{"formula": "niobium pentoxide", "sg": "#12", "case": "compare: structure", "xc": "RPBE against the same structure relaxed again", "DFT-RPBE total energy minus that of the lower structure reported for this attempt [meV/atom]": -15}
{"formula": "bismuth sulfoiodide", "sg": "#164", "case": "compare: structure", "xc": "RPBE against the same structure relaxed again", "DFT-RPBE total energy minus that of the lower structure reported for this attempt [meV/atom]": 15}